Calculated properties

Hg1 Pb1 Se1 Te1 (P3m1)
functional: HSE
remark: doubtful: the gap is so narrow that the bands may be inverted
electron effective mass: 0.20 m₀

Ga1 O4 V1 (I-4)
functional: GGA-PBEsol
electron effective mass: 2.35 m₀

BaPbMgO2Br2 (Cm)
functional: GGA-PBEsol
electron effective mass: 0.67 m₀

Cs1 F6 Pt1 Rb1 (P312)
functional: SOGGA
electron effective mass: 3.32 m₀